First-principles data

triclinic BaZnW₂Te₆ [P1̄, No. 2] was studied in DFT (r2SCAN), where its volume equals 30.7 Å³/atom.